Calculated properties

With r2SCAN + T-matrix and Boltzmann transport, we obtain for S on C's site in 3C-SiC (F-43m) (charge +1, 1 unpaired electron, no free-carrier scattering, 1e20 defects/cm³) (remark: this method missed its lab check on dopants that give free carriers; the defect's scattering is probably a little low; leaves out scattering by the defect's spin or reorientation; sensitive to a small gap between the defect's levels) an average inverse relaxation time for phonon-defect scattering at 2 THz (force-constant change ΔK only) of 0.051 ns⁻¹, an average inverse relaxation time for phonon-defect scattering at 3 THz (force-constant change ΔK only) of 0.30 ns⁻¹, an average inverse relaxation time for phonon-defect scattering at 4 THz (force-constant change ΔK only) of 1.1 ns⁻¹, an average inverse relaxation time for phonon-defect scattering at 6 THz (force-constant change ΔK only) of 11 ns⁻¹, an average inverse relaxation time for phonon-defect scattering at 8 THz (force-constant change ΔK only) of 100 ns⁻¹ and an average inverse relaxation time for phonon-defect scattering at 12 THz (force-constant change ΔK only) of 69 ns⁻¹. Calculations on Ge on Si's site next to interstitial Cu in diamond cubic Si (Fd-3m) (charge 0, spin 1/2, about C2v symmetry, nucleus: Si with 4 Si at 2.35 to 2.36 Å, 4.8 Å from the atom with the most spin, mean of 2 alike) with r2SCAN on HSE06 geometries (remark: probably depends on the cell's size; the isotropic part lacks core polarization) yield a ²⁹Si a_iso of -57.6 MHz and an anisotropic part b of the silicon-29 hyperfine interaction (where A∥ = a + 2b) of -1.87 MHz. With HSE06-D3(BJ)//r2SCAN+rVV10, we obtain for the ligand transfer F* + AlCl(CH3)2 → CH3* + AlFCl(CH3), which hands CH3 to a top Al atom (originally bonded to 2 O and 2 F; already with 2 CH3 in place of as many F) on fluorinated α-Al2O3(0001), with 10.2 F per nm² (1.37 nm² cell) (remark: r2SCAN+rVV10 missed its lab check on barriers; a lower path may exist; the barrier may be largely the molecule's release from another site; the starting surface has a lower form) an energy barrier from the adsorbed state of 2.80 eV, an apparent activation barrier relative to the separated reactants of 1.19 eV and a reverse barrier height referenced to the adsorbed products of 0.39 eV. Calculations on an O atom (bonded to 3 In and 1 Ga at 1.88 to 2.57 Å) in non-crystalline In–Ga–Zn oxide with [In]:[Ga]:[Zn] = 4:1:1 (sample 5, generated by quenching, no defect introduced) with LAK on r2SCAN geometries (remark: such values missed their lab check; a learned potential made the glass) yield an oxygen-17 quadrupolar coupling C_Q of -3.06 MHz. Calculations on the reaction HCOOH* → CHOH* + O* on Mo(110) precovered with 10.7 CO per nm² (1.12 nm² cell) with r2SCAN+rVV10//rev-vdW-DF2 (remark: not checked against measurements) yield an energy change of the surface reaction, each species adsorbed on its own of -0.70 eV. Calculations on the etch step *GeBr2 + HBr(g) → *GeBr2-Br + H (on 1 O) (HBr splitting its H-Br bond; once the site has reacted with 2 HBr) on bare rutile GeO2(110) (1.07 nm² cell) with HSE06-D3(BJ)//r2SCAN+rVV10 (remark: not checked against measurements; other bonds change too; sensitive to the slab's thickness; the product isn't quite the equation's) yield a reaction energy from separated reactants to product of 0.15 eV. With rev-vdW-DF2, we obtain for the formation of IrF5* and F* from IrF6* on the Al/Ir-terminated IrAl(110) slab with C2H5 preadsorbed at a surface density of 3.9 nm⁻² (surface cell area 1.02 nm²) a transition-state Ir–F bond length for the bond being broken of 2.57 Å, an absolute value of the transition-state imaginary frequency, frozen slab of 86 1/cm, a net adsorbate charge at the transition state from Bader analysis of -2.33 e and an E_ZPE(TS) − E_ZPE(IS) of -0.01 eV. With HISS, we obtain for a Si dangling bond (backed by two O and one Si) near the interface of SiO2 on Si(111) (1.4 Å into the amorphous SiO2 from interface 1, total charge 0, reaction: Si• + HCl → Si-Cl + H) (remark: one path at one site in one model; the released atom ends up bonded, not free; an end point may not be fully relaxed; the path dips below its start; not checked against measurements) an initial-state energy relative to the isolated neutral dangling bond and gas-phase HCl of 0.54 eV. Calculations on the Mg(Zr) defect in monoclinic ZrO2 (P2_1/c, #14) (M_tot = 1 μ_B at q = -1, M_tot = 0 μ_B at q = -2) with r2SCAN meta-GGA (remark: one charge is never the lowest (negative U); from an extrapolated curve; such values missed their lab check) yield a Franck–Condon energy EFC in final charge state -1, from the ground-state geometry of initial charge state -2 of 0.62 eV and a dimensionless Huang–Rhys coupling constant S for the defect relaxing in charge state -1 from its charge -2 geometry of 15. With r2SCAN with semicore states, we obtain for an In atom (bonded to 6 O at 2.10 to 2.60 Å) in amorphous indium gallium oxide with an atomic In:Ga ratio of 2:1 (sample 3, generated by quenching, no defect introduced) (remark: such values missed their lab check, which had only other elements; a learned potential made the glass) a nuclear quadrupole interaction constant C_Q(¹¹⁵In) of 134 MHz. With optB88-vdW//rev-vdW-DF2, we obtain for the reaction Ru(acac)2(CO)* → Ru(acac)(CO)* + acac* on Ru(10-15) (acac: acetylacetonate) (remark: the same calculation in rev-vdW-DF2 missed its lab check; the barrier may be too low, as DFT didn't follow the whole path) a forward barrier Ea,fwd, referenced to the adsorbed reactant of 0.30 eV. Calculations on the Si(Hf) defect in HfZrO4 (Pc, #7) (M_tot = 1 μ_B at q = +1, M_tot = 0 μ_B at q = 0) with HISS (remark: it has rearranged away from the named sites; the host also self-traps holes; such barriers missed their lab check, and real ones can be far lower) yield a hole capture barrier Eb (classical, CCD, initial charge state q = 0) of 0.00 eV and a Marcus barrier for valence-band hole capture by the 0 charge state of 0.00 eV. Calculations on one He atom in GeSe2 glass (bottleneck geometry for a single cell: centre to nearest atom of the empty glass 2.31 Å, shortest guest–glass separation He···Se 2.67 Å) with PBE0-D3(BJ) on r2SCAN+rVV10 geometries (remark: not checked against measurements; a learned potential made the glass) yield a gas permeation barrier, taken as the maximum insertion energy along the easiest path through the glass with respect to the free gas of 0.36 eV and an activation energy for diffusion, from the most stable site to the top of the easiest path through the glass of 0.39 eV. Calculations on AlCl3(ads) → AlCl2(ads) + Cl(ads) on the Ni(111) surface with rev-vdW-DF2 (remark: it probably has a faster way to split; DFT didn't follow the whole path) yield a transition-state Al–Cl bond length for the bond being broken of 2.34 Å, an absolute value of the transition-state imaginary frequency, frozen slab of 11 1/cm, a net adsorbate charge at the transition state from Bader analysis of 0.09 e and an E_ZPE(TS) − E_ZPE(IS) of -0.01 eV. With TASK on r2SCAN geometries, we obtain for heavily mercury-doped GaAs (F-43m, 1.4×10²¹ dopant atoms/cm³ on 6.25% of the gallium sites) (periodic charge-neutral doping, pristine r2SCAN lattice constants, SOC not included) (remark: not checked against measurements) an εv − εF of 0.309 eV and a distance of the Fermi level below the bottom of the conduction band of 1.686 eV. With r2SCAN+rVV10, we obtain for the ligand transfer F* + TiCl4 → Cl* + TiFCl3, which hands Cl to a top In atom (originally bonded to 6 F; already with 1 Cl in place of as many F) on InF3(01-12) (1.17 nm² surface cell) a new Cl–In bond length in the product of 2.46 Å.